Simulation summary

Compound & Space group & System & Functional & Remark & Result \\
\hline
Pb2LaTaO6 & R-3 & - & GGA-PBEsol & - & volume 15 Å³ per atom \\
tetragonal AuAlSiSe$_{4}$ & I$\bar{4}$, tetragonal & - & HSE06 hybrid DFT & - & formation energy -0.6 eV per atom \\
monoclinic Ca$_{2}$MnSbO$_{6}$ & C2/m, monoclinic & - & r2SCAN+rVV10 & not the ground state & mean electron effective mass 1.11 electron masses \\
tetragonal U$_{2}$RuGa$_{8}$ & P4/mmm, tetragonal & ε_[001] = +0.8%, uniaxial & HSE06 hybrid DFT & not the ground state; doubtful & largest spin moment on one atom 2.360 μB; energy relative to the unstrained cell 0.531 meV/atom; uniaxial stress, positive in tension 1.192 GPa \\
trigonal Pb$_{2}$CdBr$_{6}$ & P$\bar{3}$1m, trigonal & ε_[11$\bar{2}$0] = -0.5%, uniaxial & r2SCAN+rVV10 & - & volume 33 Å³ per atom \\
tetragonal ordered Hf$_{0.5}$Ti$_{1.5}$P & I4mm, tetragonal & - & HSE06 hybrid DFT & - & theoretical band gap 0.0 eV \\
LuAlH4F2 & I4/mmm & - & GGA-PBEsol & doubtful & hole mass (harmonic mean over directions) 0.653 m_e \\
monoclinic Ag$_{2}$Sb$_{2}$MnSe$_{6}$ & C2, monoclinic & C2 site ordering, fraction of unlike pairs = 67% & EV93 & - & net magnetic moment 0.4 μB per atom \\
Ta5Mn4Co & P4/mmm & at 16 GPa & r2SCAN meta-GGA & - & lattice constant a 2.995 Å; lattice constant c 14.97 Å; density 14.64 g/cm³; mean distance to the nearest neighbour 2.587 Å; mean distance from the Co site to its 8 nearest neighbours 2.608 Å \\
trigonal CoNiW$_{2}$P$_{4}$ & P$\bar{3}$m1, trigonal & [0001]–[1$\bar{1}$00] shear strain: +1.5% & DFT-LDA & - & density of states within about 0.2 eV of the Fermi level 0.331 states/eV per atom \\
CuNdNi$_{4}$ & No. 65 & - & vdW-DF2 & - & net magnetic moment 0.5 μB per atom \\
AuCrNNi$_{2}$ & No. 123 & - & PET-OMat-S (machine-learned potential) & not the ground state; without LO-TO splitting & highest zone-center phonon frequency 516 cm⁻¹ \\